## Mg-Ta co-doped wurtzite AlN with 16.7% Mg and 8.33% Ta on the cation sites, stress-free, one quasi-random Al36Mg8Ta4N48 cell
r2SCAN+rVV10 results
remark: not checked against measurements
unit-cell parameter a: 3.180 Å
cell length c: 5.024 Å

## magnesium interstitial in hydrogenated SiCN glass, 39 at.% hydrogen, charge +1, Fermi level at mid-gap, mean over cells' lowest sites
r2SCAN+rVV10 on r2SCAN geometries results
remark: not checked against measurements; the glass is a bond-switching model; charge or spin leaves the guest in some cells; the glass settled further in some cells
formation energy with μ_Mg = E(bulk Mg): 1.07 eV
solution energy with a gas-phase Mg atom as reference: -0.74 eV

## an N dangling bond (backed by two Si) with added H near the interface of SiO2 on Si3N4, 5.1 Å into the amorphous Si3N4 from interface 1
HISS results
remark: one site in one model; shallow levels aren't counted; a lower structure may be missing
lowest-formation-energy charge state across the whole amorphous Si₃N₄ band gap: 0.00 e

## GaN (P6₃mc), Ni_Ga at an a-type edge threading dislocation, Burgers vector 1/3⟨11-20⟩, line along [0001], glide plane (1-100), core structure: 5/7 ring, one defect per 10.4 Å of line
r2SCAN results
remark: not checked against measurements
core-site defect level (+1/0) above bulk Ev: 1.25 eV
charge transition level ε(0/-1) in the bulk, relative to the VBM: 1.51 eV

## amorphous indium gallium zinc oxide with an atomic ratio of In:Ga:Zn = 1:1:4, O atom (bonded to 1 Ga and 3 Zn; 3.66 Å from the defect) at an O vacancy (charge +2; the missing O was bonded to 1 In, 1 Ga and 2 Zn; nearest metals Ga at 2.0 Å, Zn at 2.1 Å, Zn at 2.6 Å, In at 2.7 Å and Zn at 3.2 Å)
r2SCAN results
remark: such values missed their lab check; a learned potential made the glass; includes a lasting rearrangement of the glass
¹⁷O QCC (C_Q): 2.06 MHz
electric-field-gradient (EFG) asymmetry η: 0.80

## amorphous In-Ga-Zn oxide (In:Ga:Zn = 4:1:1), In atom (neighbours O at 2.12, 2.12, 2.15, 2.30, 2.33 and 2.42 Å; nearest metal In at 3.18 Å; 2.7 Å from the defect) at interstitial H (charge +1; as a hydroxyl; nearest metals In at 2.6 Å, Zn at 2.6 Å, In at 2.7 Å, In at 2.8 Å and Ga at 3.2 Å)
LAK on r2SCAN geometries results
remark: such values missed their lab check, which had only other elements; a learned potential made the glass
C_Q (e²qQ/h) of ¹¹⁵In: -234 MHz
electric-field-gradient (EFG) asymmetry η: 0.71

## hydroxylated α-Al2O3(0001), with 15.3 bridging OH per nm², C atom (bonded to 3 H and C; one of 4 alike) of intact adsorbed Zr(NEtMe)4, coverage 0.73 per nm²
r2SCAN on r2SCAN+rVV10 geometries results
initial-state Bader charge of C (no core hole): -0.05 e
final-state Bader charge of C, including the core-hole charge: -1.13 e
adsorbate's uptake of Bader electrons in response to core ionisation (overstates the charge transfer): 0.08
max–min spread in initial-state C 1s chemical shifts among like atoms: 0.18 eV

## amorphous indium gallium zinc oxide with an atomic ratio of In:Ga:Zn = 1:1:2, In atom (bonded to 6 O at 2.02 to 2.64 Å), defect-free, quenched sample 5
HSE06 on r2SCAN geometries results
remark: such values missed their lab check, which had only other elements; a learned potential made the glass
C_Q (e²qQ/h) of ¹¹⁵In: -306 MHz

## gaseous TeMeBr, name: bromo(methyl)tellurium
PBE0-D3(BJ)//ωB97X-D3(BJ) results
remark: not checked against measurements
vertical IP: 8.16 eV
AIE: 8.12 eV
vertical electron affinity: 0.62 eV
adiabatic electron affinity (AEA): 1.62 eV
anion VDE: 2.51 eV

## hydrogenated amorphous SiC with 42 atomic percent hydrogen (simulated as Si₄₀C₄₄H₆₀), one Ne atom, at one cell's bottleneck, in a ring of 9 Si and 9 C atoms, centred 1.67 Å from the nearest atom of the undisturbed glass, closest contact Ne to H 2.05 Å
PBE0-D3(BJ) on r2SCAN+rVV10 geometries results
remark: not checked against measurements; the glass is a bond-switching model
permeation energy barrier ΔE_perm (top of the easiest pathway through the glass, with the free gas as zero): 0.94 eV
ETS − E_min for diffusion (TS: highest point of the easiest path through the glass, min: lowest-energy site): 1.04 eV

## Cu (single atom) / free-standing pristine 1L InSe
rev-vdW-DF2 on r2SCAN+rVV10 geometries results
remark: the same calculation in r2SCAN+rVV10 missed its lab check; may not be converged
energy of the transition state for crossing the sheet, with the free atom as zero: -1.13 eV

## an isolated pair of neutral Sn and Xe atoms, lowest electronic state found, relative to the separate atoms
scalar-relativistic CCSD(T) results
remark: not checked against measurements
potential energy of interaction with the atoms 1.4 Å apart: 67.35 eV
potential energy of interaction with the atoms 1.5 Å apart: 47.66 eV
potential energy of interaction with the atoms 1.6 Å apart: 33.90 eV
potential energy of interaction with the atoms 1.8 Å apart: 17.17 eV
potential energy of interaction with the atoms 2 Å apart: 8.615 eV
potential energy of interaction with the atoms 2.2 Å apart: 4.247 eV